Formula  Space group  System  Functional  Remark  Result  experiment
rhombohedral Mg₃MoO₆  R3̄, No. 148  electrons as charge carriers  r²SCAN + spin-orbit coupling  -  thermoelectric power (TEP) at 600 K with doping of 1e+18 per cubic centimetre -822 μV K⁻¹; thermoelectric power (TEP) at 600 K with doping of 1e+19 per cubic centimetre -624 μV K⁻¹; thermoelectric power (TEP) at 600 K with doping of 1e+20 per cubic centimetre -426 μV K⁻¹; thermoelectric power (TEP) at 600 K with doping of 1e+21 per cubic centimetre -229 μV K⁻¹  -
CdGeO₃ ilmenite  R3̄, No. 148  hole-type charge carriers  r²SCAN + spin-orbit coupling  -  highest power factor normalised by the relaxation time at 300 K 42 ×10¹⁰ W/(m K² s); highest power factor normalised by the relaxation time at 600 K 52 ×10¹⁰ W/(m K² s); highest power factor normalised by the relaxation time at 900 K 56 ×10¹⁰ W/(m K² s)  -
tetragonal InRbTe₂  I4/mcm, No. 140  300 K  r²SCAN+rVV10  -  median mean free path of heat-carrying phonons 16 nm; κ-weighted median phonon speed 1.3 km s⁻¹; median τph (heat carriers) 13 ps  -
CaMnGe  P4/nmm  -  r2SCAN  -  a-axis thermal pressure coefficient at 300 K 2.4 MPa/K; temperature derivative of thermal pressure in the b direction at 300 K 2.4 MPa/K; thermal pressure slope ∂Pth/∂T along c at 300 K 2.2 MPa/K  -
Ca3Mg2Cu2Sb4  P-3m1  -  r²SCAN and r²SCAN+rVV10  -  ε_inf 11.6; ionic permittivity 6.46; refractive index n 3.40; optical anisotropy Δn 0.186; R (below Eg) 0.297; electronic polarizability 51.3 Å³ per formula unit  -
rhombohedral AlCTi₂  R3̄m, No. 166  -  r2SCAN  -  free-carrier plasma frequency 3.7 eV; ⟨v_F²⟩^(1/2) 0.50 ×10⁶ m/s; N_↑(EF) + N_↓(EF) 0.30 per eV per atom; λ 0.19; electron–phonon transport coupling constant λtr 0.21; energy below which phonons contribute 50% of the transport coupling constant λtr 32 meV  -
Cs3Tb2Br9  R-3c  -  r²SCAN+rVV10  -  rms atomic displacement of cesium per Cartesian direction at 0 K 0.055 Å; rms atomic displacement of terbium per Cartesian direction at 0 K 0.040 Å; rms atomic displacement of bromine per Cartesian direction at 0 K 0.056 Å  -
rhombohedral Cr₃Cu₂MnSe₈  R3̄m, No. 166  600 K  r2SCAN  metallic, and in good metals electrons carry most of the heat; the lattice part leaves out scattering by electrons, so may be too high  a-axis phonon thermal conductivity κph 5.0 W m-1 K-1; phonon thermal conductivity along b 5.0 W m-1 K-1; lattice thermal conductivity κl in the c direction 4.7 W m-1 K-1  -
cubic GeIn₇IrO₈  F4̄3m, No. 216  Ir(4f) photoemission peak, reference: iridium, in space group 225  r2SCAN  -  core-level binding energy referenced to the VBM 58.94 eV; core-level binding energy shift -1.86 eV; initial-state component of the XPS chemical shift -2.84 eV; core-level shift due to final-state effects 0.98 eV  -
tetragonal ordered Ge₀.₇₅Si₀.₂₅  P4̄m2, No. 115  600 K  r2SCAN  -  third-order anharmonic force in classically sampled thermal configurations as a percent of the harmonic force 20; four-phonon percentage of the total scattering rate of heat-carrying phonons 15; wave-like tunneling share of κL in percent 0.00  -
orthorhombic Ga₂Te₃  Imm2, No. 44  -  r²SCAN+rVV10  -  highest lattice vibrational frequency 243 cm⁻¹; highest zone-center longitudinal optical phonon frequency 241 cm⁻¹; average phonon frequency 126 cm⁻¹; first-moment Debye temperature 242 K; largest frequency gap in the phonon band structure 25 cm⁻¹; vibrational energy at 0 K 23.4 meV/atom  Ga2Te3 (zinc-blende, F-43m): Debye temperature 245 K (polycrystal, from elastic constants, sound velocities)
triclinic GaInSe₂Te₂Zn  P1, No. 1  300 K  r²SCAN+rVV10  -  frequency at which the normalised accumulated lattice thermal conductivity for 100 nm crystallites reaches 50% 39 cm⁻¹; frequency at which the normalised accumulated lattice thermal conductivity for 100 nm crystallites reaches 90% 71 cm⁻¹  -
Fe2O2(TeO3)  P21/c  -  r²SCAN+U  -  F_vib(50 K) 65 meV/atom; F_vib(100 K) 64 meV/atom; F_vib(200 K) 55 meV/atom; F_vib(298 K) 39 meV/atom; F_vib(600 K) -47 meV/atom; F_vib(1000 K) -217 meV/atom  -
orthorhombic La₃O₆V  Cmc2₁, No. 36  300 K  r²SCAN+U  -  lattice thermal conductivity κL 2.7 W m-1 K-1; isotopically pure lattice thermal conductivity 2.7 W m-1 K-1; κ_lat (grain size 100 nm) 2.0 W m-1 K-1; lattice thermal diffusivity (D_lat) 1.2 mm²/s; CV per unit volume 2.18 MJ/(m³ K); Cv-weighted anharmonic phonon linewidth as % of frequency 2.9  -
tetragonal Mg₃P₂  P4₂/nmc, No. 137  300 K  r2SCAN  -  a-axis phonon thermal conductivity κph 5.0 W m-1 K-1; phonon thermal conductivity along b 5.0 W m-1 K-1; lattice thermal conductivity κl in the c direction 4.7 W m-1 K-1  -
orthorhombic CoPS  Pbca, No. 61  -  HSE06 + spin-orbit coupling  -  a-axis electrical conductivity per relaxation time σ/τ of the undoped material at 900 K 6.8e-05 ×10¹⁸ per Ω m s; intrinsic b-axis conductivity normalised by the relaxation time τ at 900 K 0.00015 ×10¹⁸ per Ω m s; σcc/τ at zero doping and T = 900 K 0.00010 ×10¹⁸ per Ω m s  -
tetragonal Cu₂GaInSe₄  I4̄, No. 82  electrons as charge carriers  HSE06 + spin-orbit coupling  -  highest power factor normalised by the relaxation time at 300 K 1.2 ×10¹⁰ W/(m K² s); highest power factor normalised by the relaxation time at 600 K 3.4 ×10¹⁰ W/(m K² s); highest power factor normalised by the relaxation time at 900 K 6.1 ×10¹⁰ W/(m K² s)  -
cubic Cr₄MnS₈Zn  F4̄3m, No. 216  600 K  r2SCAN  -  median mean free path of heat-carrying phonons 80 nm; κ-weighted median phonon speed 3.2 km s⁻¹; median τph (heat carriers) 16 ps  -
monoclinic Ag₅Ba₂LaS₆  C2/m, No. 12  300 K  r2SCAN  -  a-axis phonon thermal conductivity κph 0.56 W m-1 K-1; phonon thermal conductivity along b 0.76 W m-1 K-1; lattice thermal conductivity κl in the c direction 0.57 W m-1 K-1  -
orthorhombic CaInPd  Pnma, No. 62  -  r2SCAN  -  energy below which phonons contribute half of the electrical resistivity at 77 K 9.1 meV  -
orthorhombic ordered Sr₀.₅Ca₁.₅Ge  Pmc2₁, No. 26  -  HSE06 + spin-orbit coupling  -  number density of carriers of each sign without doping at 600 K 1.4e+16 per cm³; number density of carriers of each sign without doping at 900 K 4.8e+17 per cm³  -
triclinic LiHC₂O₂  P1̄, No. 2  -  r2SCAN  -  rms displacement of C along the a axis at 298 K 0.128 Å; b-axis RMS displacement of C at 298 K 0.108 Å; root-mean-square displacement of carbon along the c axis at 298 K 0.094 Å; rms displacement of O along the a axis at 298 K 0.145 Å; b-axis RMS displacement of O at 298 K 0.116 Å; root-mean-square displacement of oxygen along the c axis at 298 K 0.111 Å  -
monoclinic Cr₃NaO₈  C2/m, No. 12  300 K  r²SCAN+U  -  median mean free path of heat-carrying phonons 6.9 nm; κ-weighted median phonon speed 2.7 km s⁻¹; median τph (heat carriers) 2.5 ps  -
Li2B3O4F3  P212121  -  r2SCAN  -  formation energy per atom -2.83 eV atom⁻¹  -